DFT results

PBEsol on rescaled r2SCAN geometries predicts that one additional O atom incorporated in an amorphous Ti35Al15N50 matrix (averaged over structural models, ZPE neglected) (remark: not checked against measurements; a most stable site has a host atom moved to another place, and a lower one may have been missed; a learned potential made the glass) has a solution energy per atom at the energetically most favourable site, relative to spin-triplet O2(g) of -4.92 eV.